When a Ga atom (bonded to 4 O; 3.20 Å from the defect) at interstitial H (charge -1; as H on metal; nearest metals In at 1.8 Å, Ga at 2.6 Å, Zn at 2.7 Å, Zn at 2.7 Å and In at 2.7 Å) in amorphous InGaZnO_x (In/Ga/Zn molar ratio 2/1/1) is calculated with HSE06 on r2SCAN geometries (remark: such values missed their lab check; a learned potential made the glass; usually not the lowest form at this charge; includes a lasting rearrangement of the glass; the sign means little, as η is near 1), the quadrupole coupling C_Q of ⁷¹Ga is 16.4 MHz.
When the band of the O-H stretch of OH bonded to Hf and Si (one mode per cell) at the reacting site before the step Hf-O-H* + ZrCl4 → Hf-O-ZrCl3* + HCl (earlier: HfCl4 binds at O-H and loses Cl as HCl, then H2O replaces the grafted group's Cl with OH, releasing HCl (three times)) on (101)-oriented alpha-cristobalite SiO₂ with 4.9 Q3 Si-OH surface sites per nm² (1.6 nm² cell) is calculated with r2SCAN+rVV10, the mean length of the stretching bonds is 0.969 Å and the Cartesian force constant between the bond's two atoms (along the bond) is 46.2 eV/Å².
When a vacancy on the N sublattice neighboring substitutional P on the Si site in beta-Si₃N₄ (charge -3, spin 1/2, on the N site with 3 Si at a mean 1.74 Å, about Cs symmetry, nucleus: N with 2 Si at 1.62 to 1.63 Å, 2.51 Å from the atom with the most spin, mean of 2 alike) is calculated with HSE06 (remark: its atoms moved far from the named sites), the net p spin on the atom (in its PAW sphere) is 0.023 electrons.
We ran ωB97X-D3(BJ) on gaseous MoO2(NMe2)⁻ (singlet, anion of: (dimethylamido)dioxomolybdenum) and found that its Hirshfeld charge on the Mo atom is 0.35 e, its Hirshfeld charge on each O atom is -0.53 e and its Hirshfeld charge on the dimethylamido ligand is -0.29 e.
We ran r2SCAN molecular dynamics on one impact of a neutral 6.8 eV Xe atom on pristine Pt(111) (incident at 45° from the normal, on a line that passes 0.88 Å from Pt at the top and 1.29 Å from Pt at the top, slab at 0 K, depths below the host's highest atom, negative above it) (remark: one trajectory, not a mean) and found that its depth of the projectile (at 1.3 fs) is -4.24 Å, its depth of the projectile (at 24 fs) is -3.72 Å, its depth of the projectile (at 44.4 fs) is -3.26 Å, its depth of the projectile (at 64.8 fs) is -2.80 Å, its depth of the projectile (at 85.8 fs) is -2.35 Å and its depth of the projectile (at 108.5 fs) is -1.96 Å.
When an H atom (neighbours Zn at 1.65 Å (which has 3 O), Zn at 1.68 Å (3 O); nearest O at 2.71 and 2.74 Å) at an O vacancy holding two H (charge +1; as two H on metals; the missing O was bonded to 4 Zn; nearest metals Zn at 1.8 Å, Zn at 1.9 Å, Zn at 2.3 Å, Zn at 2.4 Å and Zn at 3.1 Å) in amorphous In-Zn oxide (In:Zn = 1:5) is calculated with HSE06 on r2SCAN geometries (remark: a learned potential made the glass; the structure isn't a minimum in HSE06; this form is never the stable one in HSE06), the isotropic ¹H hyperfine coupling is 3.4 MHz, the principal ¹H hyperfine value (smallest in size) is 1.3 MHz, the principal ¹H hyperfine value (middle in size) is 2.6 MHz and the principal ¹H hyperfine value (largest in size) is 6.2 MHz.
When CO/CoSi₂(110), Co/Si-terminated surface (1.21 nm² cell) is calculated with optB88-vdW//rev-vdW-DF2 (remark: not checked against measurements; the surface itself rearranges; a forced packing, past saturation), the mean adsorption energy per adsorbate (negative if bound) (13.2 per nm²) is -0.74 eV.
When As on Cd's site in wurtzite CdS [P63mc] is calculated with r2SCAN+rVV10 with HSE06 band edges (remark: a charge may not be stable), the highest stable charge is 3 e.
When the reaction Ir(acac)* → Ir* + acac* on Ir(111) (acac: acetylacetonate) is calculated with harmonic transition-state theory on r2SCAN+rVV10//rev-vdW-DF2 (remark: the same calculation in rev-vdW-DF2 missed its lab check on barriers), the log10 of the forward rate constant in s⁻¹ (200 °C) is -0.1, the log10 of the forward rate constant in s⁻¹ (300 °C) is 2.3, the log10 of the forward rate constant in s⁻¹ (400 °C) is 4.0 and the log10 of the backward rate constant in s⁻¹ (300 °C, per site at unit coverages) is 7.6.
When the gas-phase reaction MoO2Cl2(CO) → MoO2Cl2 + CO is calculated with PBE0-D3(BJ) (remark: this method missed its lab check; a ligand is only loosely held), the bond dissociation enthalpy at 298 K is 7.3 kJ/mol and the reaction entropy at 298 K and 1 bar is 113 J/(mol K).
When the band of the Ge-H stretch of GeH bonded to three Ge (12 modes per cell) on Ge(110):H with one H on every atop site (1.4 nm² cell) is calculated with rev-vdW-DF2, the harmonic wavenumber (intensity-weighted mean) is 1967 cm-1.
When gaseous SiCl4(PMe3) (name: tetrachloro(trimethylphosphine)silicon) is calculated with binary-encounter-Bethe (BEB) theory on Hartree-Fock orbitals with an ωB97M-V threshold (remark: not checked against measurements), the total electron-impact ionization cross section at 10 eV is 0.0956 Å², the total electron-impact ionization cross section at 12 eV is 0.630 Å², the total electron-impact ionization cross section at 15 eV is 3.08 Å², the total electron-impact ionization cross section at 20 eV is 9.19 Å², the total electron-impact ionization cross section at 30 eV is 18.0 Å² and the total electron-impact ionization cross section at 50 eV is 25.2 Å².
We ran r2SCAN on the O-site N dopant in low-density a-InGaZnO₄ (4.75 g/cc) (mean over sites) (remark: a learned potential made the glass; not checked against measurements, and a related check on crystals missed; the sites that gave a value needn't be typical) and found that its reaction energy of filling the O vacancy (negative if favourable) (from ½N2, charge +2 when empty and -1 when filled, Fermi level at the conduction band minimum) is 0.04 eV.
When the dissociative attachment process e + MoF₅(NCO) → F + MoF₄(NCO)⁻ in the gas phase is calculated with PBE0-D3(BJ)//ωB97X-D3(BJ) (remark: not checked against measurements), the thermochemical threshold energy at 0 K is 0.02 eV.
When the reaction Mo(N(CH3)2)4* → Mo(N(CH3)2)3* + N(CH3)2* on Si-terminated tetragonal MoSi2(112) precovered with 6.1 Cl per nm² (1.65 nm² cell) is calculated with r2SCAN+rVV10//rev-vdW-DF2 (remark: the same calculation in rev-vdW-DF2 missed its lab check on clean surfaces' barriers; the surface itself rearranges; the layer rearranges into a higher form than its reference, and a lower one may exist; the search may have missed a lower arrangement of the layer; may include a further rebuilding of the surface; the clean surface's value is doubtful; it binds differently on the clean surface), the energy of the transition state less that on the clean surface, both relative to the gas is 1.25 eV.
We ran r2SCAN ΔSCF on r2SCAN+rVV10 geometries on a C atom (bonded to 3 H and Ga, and to Mo of the surface) of intact adsorbed GaMe3 on O-covered Mo(110) (0.50 ML, threefold sites, 2×1) (coverage 0.89 per nm²) (remark: its lab check passed, but had no case like this; at best metastable, as a reacted form is lower) and found that its core-level C 1s binding energy (from the Fermi level, calibrated to one measured line) is 283.33 eV.
When Ga-doped 3C-SiC (F-43m) with 6.25% of the C sites substituted (3.0×10²¹ cm⁻³) (periodic array of neutral dopants, at the undoped r2SCAN lattice, no spin-orbit coupling) is calculated with LAK on r2SCAN geometries (remark: not checked against measurements; its carriers are neither clearly free nor bound; the valence band edge is ill-defined), the theoretical mean energy of the majority-spin Ga p level in the gap (above the valence band edge) is 0.87 eV, the theoretical bottom of the majority-spin Ga p level in the gap (above the valence band edge) is 0.47 eV, the theoretical top of the majority-spin Ga p level in the gap (above the valence band edge) is 1.28 eV, the filling of the majority-spin Ga p level in the gap is 93 % and the share on Ga of the majority-spin Ga p level in the gap is 31 %.
When a C atom (bonded to 3 H and N; one of 2 alike) of intact adsorbed HNMe2 on TiN(111) slab capped by a complete O plane in place of the next N plane, with one O–H bond per three capping O atoms (coverage 1.08 per nm²) is calculated with r2SCAN ΔSCF on r2SCAN+rVV10 geometries (remark: its lab check passed, but had no case like this; an idealized termination; at best metastable, as a reacted form is lower; the hole is probably overscreened in this small cell), the core-level C 1s binding energy (from the Fermi level, calibrated to one measured line) is 287.48 eV.
When gaseous W(CO)3⁻ (doublet, anion of: tricarbonyltungsten) is calculated with ωB97X-D3(BJ), the zero-point energy is 0.678 eV, the lowest harmonic wavenumber is 89 cm-1 and the highest harmonic wavenumber is 2008 cm-1.
When the reaction Rh(acac)(CO)2* + O* → Rh(acac)(CO)* + CO2* on Rh(211) (acac: acetylacetonate) is calculated with RPBE//rev-vdW-DF2 (remark: the path may rise further; only an estimate, as no saddle converged), the activation barrier from the separately adsorbed reactants is 2.47 eV.
When a pair of neutral Zr and Pd atoms in vacuum (lowest electronic state found, relative to the separate atoms) is calculated with scalar-relativistic MP2 (remark: not checked against measurements), the interaction energy (1.5 Å apart) is 13.48 eV, the interaction energy (1.6 Å apart) is 6.404 eV, the interaction energy (1.8 Å apart) is -0.575 eV and the interaction energy (2 Å apart) is -3.023 eV.
We ran rev-vdW-DF2 on loss of one I atom from adsorbed TiI₃ to the surface, forming TiI₂* and I*, on Al-terminated Al₃Ti(110) (remark: this method missed its lab check) and found that its activation barrier from the adsorbed reactant is 0.33 eV.
We ran ωB97M-V/SMD//B3LYP-D4 with no outer waters on aqueous [Ga(C6H6O7)(H2O)4]⁺ (octahedral, singlet, ligand bound by 1 alcohol O and 1 carboxyl O, protonated at carboxyl O ×2; ligand, in any protonation state: citrate) and found that its HOMO energy is -9.978 eV, its LUMO energy (may be a diffuse state) is 0.344 eV, its continuum solvation energy is -552.2 kJ/mol and its dipole moment (about the center of mass) is 27.35 D.
We ran PBE0-D3(BJ) on r2SCAN+rVV10 geometries on one Ar atom in hydrogenated amorphous carbon (a-C:H) with 36% H (modelled as C96H54) (at one cell's bottleneck, in a ring of 24 C atoms, centred 1.72 Å from the nearest atom of the undisturbed glass, closest contact Ar to H 2.09 Å) (remark: not checked against measurements; the glass is a bond-switching model) and found that its barrier to permeation (highest point of the easiest path through the glass, relative to the free gas) is 1.54 eV and its barrier to diffusion (highest point of the easiest path through the glass, relative to the lowest site) is 1.75 eV.